Calculated properties

Mo(CH2CHCH2)(ad) + H(ad) → Mo(ad) + CH3CHCH2(ad) on Mo(110) was studied in RPBE//rev-vdW-DF2, where its barrier height from the separately adsorbed reactants equals 1.10 eV.
CH2CHCCH2O* + O* -> CHCHCCH2O* + OH* on Ru (10-15) was studied in optB88-vdW//rev-vdW-DF2 (remark: the same calculation in rev-vdW-DF2 missed its lab check), where its barrier height from the separately adsorbed reactants equals 1.49 eV.